Calculated properties

crystal & case & functional & remark & result \\
\hline
amorphous HfO2 surface with OH at an areal density of 6.7 nm⁻² & C atom (in C4H10AlO; bonded to H, O and 2 C) of the adsorbed product of the step O-H* + AlMe2(OiPr) → O-AlMe(OiPr)* + CH4, surface coverage 0.84 nm⁻² & r2SCAN on r2SCAN+rVV10 geometries & one small patch, and a learned potential made the glass; the product may have lower forms & ground-state Bader charge of C 0.50 e; C Bader charge (core-hole state, incl. hole charge) -0.54 e; number of electrons gained by the adsorbate on core-hole formation from Bader analysis, which overestimates the charge transfer 0.12 \\
bare Cu2O(111) & C atom (in C13H17HfO; bonded to 3 H and O) of reacted Hf(MeCp)2Me(OMe) (split into C13H17HfO (on O) and CH3 (on Cu)), coverage 0.81 per nm² & r2SCAN on r2SCAN+rVV10 geometries & another termination may be more stable; the surface is metastable, as it has a lower form; includes a rearrangement of the slab; other products may be lower & ground-state Bader charge of C 0.50 e; C Bader charge (core-hole state, incl. hole charge) -0.54 e; number of electrons gained by the adsorbate on core-hole formation from Bader analysis, which overestimates the charge transfer 0.15 \\
clean monoclinic ZrO2(-111) surface & C atom (bonded to 2 H, C and Al; C-C 1.54 Å, C-Al 1.98 Å) of intact adsorbed AlEt3, surface coverage 0.75 nm⁻² & r2SCAN on r2SCAN+rVV10 geometries & - & ground-state Bader charge of C -0.60 e; C Bader charge (core-hole state, incl. hole charge) -1.28 e; number of electrons gained by the adsorbate on core-hole formation from Bader analysis, which overestimates the charge transfer 0.11 \\
clean Cu(111) & C atom (in C4H10AlO; bonded to 3 H and Al) of the adsorbed product of the step AlMe2(OiPr) → AlMe(OiPr)* + Me*, surface coverage 1.14 nm⁻² & r2SCAN on r2SCAN+rVV10 geometries & the product may have lower forms; the hole is probably overscreened in this small cell & C Bader charge (core-hole state, incl. hole charge) -1.36 e; number of electrons gained by the adsorbate on core-hole formation from Bader analysis, which overestimates the charge transfer 0.70 \\
(0001) surface of β-Si3N4 with OH and NH coverages of 6.0 and 6.0 nm⁻² & C atom (in C16H40N4Ta, which has no bond to the surface; bonded to N and 3 C) of reacted Ta(NtBu)(NEt2)3 (turned into C16H40N4Ta (with H from the slab, with no bond to the surface)), surface coverage 0.67 nm⁻² & r2SCAN on r2SCAN+rVV10 geometries & the surface is metastable, as it has a lower form; other products may be lower & ground-state Bader charge of C 0.49 e; C Bader charge (core-hole state, incl. hole charge) -0.66 e; number of electrons gained by the adsorbate on core-hole formation from Bader analysis, which overestimates the charge transfer 0.05 \\
low-cristobalite SiO2 (101) facet terminated by single silanols at 4.9/nm² & C atom (in C3H9O4Si; bonded to 3 H and Si) of the adsorbed product of the step O-SiMe2(OMe)* + O3 → O-SiMe(OMe)(OOOMe)* (earlier: SiMe2(OMe)2 binds at O-H and loses OMe as MeOH), surface coverage 0.61 nm⁻² & r2SCAN on r2SCAN+rVV10 geometries & the product may have lower forms & ground-state Bader charge of C -0.82 e; C Bader charge (core-hole state, incl. hole charge) -1.44 e; number of electrons gained by the adsorbate on core-hole formation from Bader analysis, which overestimates the charge transfer 0.08 \\
4H-SiC & Cu_Si, 4H, q = -3, Si site (4 × C at 1.89–1.90 Å) & r²SCAN & - & avg. Bader charge (4 C sites, 2.0 Å from defect center) -2.64 e; avg. Bader charge (7 Si sites, 3.0 Å from defect center) 2.77 e; avg. Bader charge (4 Si sites, 3.1 Å from defect center) 2.77 e \\
chlorinated α-Al2O3(0001), with 5.1 terminal Cl and 5.1 bridging OH per nm² & C atom (in C2H5Zn; bonded to 3 H and C) of the adsorbed product of the step O-H* + ZnEt2 → O-ZnEt* + C2H6, coverage 0.73 per nm² & r2SCAN on r2SCAN+rVV10 geometries & the product may have lower forms & ground-state Bader charge of C 0.02 e; C Bader charge (core-hole state, incl. hole charge) -1.12 e; number of electrons gained by the adsorbate on core-hole formation from Bader analysis, which overestimates the charge transfer 0.14 \\
clean Ta(110) & C atom (in C5H12AlO; bonded to 3 H and Al) of reacted AlMe2(OiPr) (split into C5H12AlO (on Ta) and H (on Ta)), surface coverage 0.81 nm⁻² & r2SCAN on r2SCAN+rVV10 geometries & other products may be lower & ground-state Bader charge of C -0.77 e \\
clean Pd(111) & C atom (bonded to 3 H and O) of intact adsorbed MeOH, surface coverage 0.95 nm⁻² & r2SCAN on r2SCAN+rVV10 geometries & - & ground-state Bader charge of C 0.46 e; C Bader charge (core-hole state, incl. hole charge) -0.64 e; number of electrons gained by the adsorbate on core-hole formation from Bader analysis, which overestimates the charge transfer 0.34 \\
AlN(0001) with 0.75 ML OH and 0.25 ML H2O together capping every top Al atom & C atom (bonded to 3 H and N; one of 8 alike) of intact adsorbed Hf(NMe2)4, surface coverage 1.00 nm⁻² & r2SCAN on r2SCAN+rVV10 geometries & the slab has an unscreened polarization field; the surface is metastable, as it has a lower form; at best metastable, as a reacted form is lower & ground-state Bader charge of C 0.37 e; C Bader charge (core-hole state, incl. hole charge) -0.77 e; number of electrons gained by the adsorbate on core-hole formation from Bader analysis, which overestimates the charge transfer 0.09; CLS_max − CLS_min for C 1s over like atoms (initial state) 0.48 eV \\
Pt(111)-(2×2) with 0.25 ML of O in fcc sites & C atom (in C9H9O3Ru; bonded to 2 H and C, and to Pt of the surface) of the adsorbed product of the step Ru(dmbd)(CO)3 → C9H9O3Ru* + H* (Ru(dmbd)(CO)3 dissociates at a C-H bond of one of the diene's methyls; dmbd = 2,3-dimethylbutadiene), surface coverage 0.94 nm⁻² & r2SCAN on r2SCAN+rVV10 geometries & the program warned about the relaxation's electronic state; the product may have lower forms & ground-state Bader charge of C -0.05 e; C Bader charge (core-hole state, incl. hole charge) -1.08 e; number of electrons gained by the adsorbate on core-hole formation from Bader analysis, which overestimates the charge transfer 0.87 \\